DFT results

2H AlCu3 martensite, point defect Au_Cu (site 2 of 2), 1 in 24 by r²SCAN => DOS near E_F (about ±0.4 eV) 0.293 states/eV per atom
MoTiW2Se8 (Pmm2, orthorhombic) by HSE12s+SOC => DOS near E_F (about ±0.4 eV) 0.217 states/eV per atom